Calculated properties

| crystal | symmetry | theory | remark | relative energy vs. the P4/mmm polymorph [meV atom⁻¹] |
|---|---|---|---|---|
| ScHfN2 | P6_3/mmc, no. 194 | HSE12s+SOC | doubtful: it includes the strain energy of another functional's geometry | 92.75 |
| Nb3In | Cmmm, no. 65 | WC | doubtful: it includes the strain energy of another functional's geometry | 67.45 |